First-principles data

Q: What does r²SCAN give for Ba4AgGe (space group C2/c)?
A: The minimum atomic pair distance r_min is 3.359 Å.

Q: What does HSE06 give for monoclinic AlAuS₂ (space group P2/c)?
A: The minimum atomic pair distance r_min is 2.336 Å.